Computed values

Compound	Space group	Case	Method	Electronic density of states near the Fermi level (within about 0.4 eV) [states/eV per atom]	E(ε) − E(0) [meV/atom]	Uniaxial normal stress (compression negative) [GPa]
ZrTa2C3	P21/m	+1% uniaxial strain along [001]	r2SCAN	0.276	1.691	4.603